r2SCAN+rVV10 with HSE06 band edges predicts that an orthorhombic CuTe(001)/rhombohedral GeTe(11-20) stack (remark: this method failed a lab check: a barrier's change between two metals on one substrate) has a barrier height Φ$_{Bn}$ of 0.760 eV. r2SCAN+rVV10 with HSE06 band edges predicts that a hexagonal Cd(10-10)/monoclinic SrGa$_{4}$O$_{7}$(100) stack (remark: this method failed a lab check: a barrier's change between two metals on one substrate) has a barrier height Φ$_{Bn}$ of 1.28 eV and a barrier height Φ$_{Bp}$ of 3.09 eV. r2SCAN+rVV10 gives In(101) on a ZrO2-terminated BaZrO$_{3}$(001) (cubic perovskite structure) substrate a metal–substrate distance of 2.68 Å. HSE06+SOC predicts that In0.25Al0.75Sb/InAs on AlAs0.1875Sb0.8125(001) has a conduction band offset E$_{c}$(second layer) − E$_{c}$(first layer) of -1.33 eV, a valence band offset E$_{v}$(first layer) − E$_{v}$(second layer) of 0.433 eV, a calculated bandgap of the first layer of 1.20 eV and a calculated bandgap of the second layer of 0.307 eV.